DFT results

MgNi$_{4}$Rh in #216; r²SCAN; average atomic basin volume of magnesium from Bader analysis 5.2 Å^3; average atomic basin volume of nickel from Bader analysis 12.4 Å^3; average atomic basin volume of rhodium from Bader analysis 18.4 Å^3
CsZrBS$_{4}$ in #11; r²SCAN shifted to the HSE06 gap; calculated onset–gap separation (E$_{onset}$ − E$_{gap}$) 0.24 eV; absorption threshold for vertical transitions at α = 10 μm⁻¹ 3.25 eV; α$_{direct}$ at λ = 589 nm 0.00 per μm; theoretical maximum power conversion efficiency of a 0.5 μm thick solar cell from direct absorption 15.0 %
K$_{2}$TeClF$_{5}$ in #14; r²SCAN; out-of-plane hole effective mass (⊥ ab) 21 m_e
Li$_{2}$CuI$_{4}$ in #111; HSE; calculated band gap 1.27 eV
CsRbCdGe in #38; r²SCAN; minimum Cd–Ge interatomic distance 2.60 Å; nearest-neighbour Rb–Rb distance 3.84 Å; nearest-neighbour Cs–Cs distance 3.85 Å
Fe$_{2}$PtCu in #139; r²SCAN; site-resolved magnetic moment (Fe) 3.13 Bohr magnetons; site-resolved magnetic moment (Pt) 0.40 Bohr magnetons; site-resolved magnetic moment (Cu) 0.12 Bohr magnetons
Ca$_{2}$IrCu in #38; r²SCAN; density of states at the Fermi energy 0.37 per eV per atom
Ca$_{3}$IrN$_{3}$ in #63; r²SCAN; unscreened free-electron (Drude) plasma energy 1.51 eV; minimum Drude plasma frequency over polarization directions 0.69 eV; lowest-energy plasmon 5.18 eV; fraction of incident sunlight absorbed by an opaque specimen 75 %; visible light transmittance of a 10 nm film 79 %; hyperbolic bandwidth 0.21 eV
spinel MgSc$_{2}$Te$_{4}$; HSE; calculated band gap 1.13 eV
La$_{2}$PdPt$_{3}$Sn$_{2}$ in #156; r²SCAN; CIELAB lightness 67; CIE 1976 a* coordinate 3; CIE b* -2; metric chroma C*$_{ab}$ 4
Y$_{4}$Sc$_{3}$ in #139; r²SCAN; slope of ln(magnetic moment) vs. ln(volume) 0.22; K 43.8 GPa
Sc2PdAl in Fm-3m; r²SCAN; imaginary part of the dielectric constant due to interband transitions at 0.5 eV 20; imaginary part of the dielectric constant due to interband transitions at 0.75 eV 7.9; imaginary part of the dielectric constant due to interband transitions at 1 eV 7.7; imaginary part of the dielectric constant due to interband transitions at 1.25 eV 9.1; imaginary part of the dielectric constant due to interband transitions at 1.5 eV 9.0; imaginary part of the dielectric constant due to interband transitions at 2 eV 8.8
Sn$_{3}$Te$_{2}$I$_{2}$ in #12; r²SCAN+rVV10 shifted to the HSE06 gap; n$_{b}$(589 nm) 5.13; RI at 589 nm (41° from the c axis) 4.60; refractive index at 589 nm for light polarized at 32° to a 5.82
ordered Mg$_{2}$In$_{0.5}$Ga$_{0.5}$ in #123; r²SCAN; σ$_{abs}$/V for a small spherical nanoparticle in water at λ = 400–700 nm 7.3 μm²/μm³; σ$_{abs}$/V for a small spherical nanoparticle in water at λ = 700–1350 nm 13 μm²/μm³
La$_{4}$Bi$_{4}$O$_{3}$S$_{8}$F in #121; r²SCAN+rVV10; ΔE$_{f}$ -2.05 eV/atom
Ca$_{6}$Al$_{7}$O$_{16}$F in #122; r²SCAN; calculated minimum direct band gap 4.36 eV